Simulation summary

GdNaPo<sub>2</sub> (space group R-3m, rhombohedral) | r2SCAN+rVV10 | mean Bader basin volume (Na): 10.4 Å³ | mean Bader basin volume (Gd): 19.8 Å³ | mean Bader basin volume (Po): 52.6 Å³
Ti<sub>2</sub>NaSbO<sub>6</sub> (space group P4mm, tetragonal) | r2SCAN | mean Bader basin volume (Na): 9.0 Å³ | mean Bader basin volume (Ti): 7.4 Å³ | mean Bader basin volume (Sb): 17.3 Å³ | mean Bader basin volume (O): 14.4 Å³
TiBeLa<sub>3</sub>S<sub>7</sub> (space group P6<sub>3</sub>, hexagonal) | r2SCAN | mean Bader basin volume (La): 21.1 Å³ | mean Bader basin volume (Be): 2.0 Å³ | mean Bader basin volume (Ti): 9.4 Å³ | mean Bader basin volume (S): 27.8 Å³
Zn<sub>2</sub>Sc<sub>3</sub>La (space group P4/mmm, tetragonal) | r2SCAN | mean Bader basin volume (La): 35.1 Å³ | mean Bader basin volume (Sc): 15.2 Å³ | mean Bader basin volume (Zn): 26.8 Å³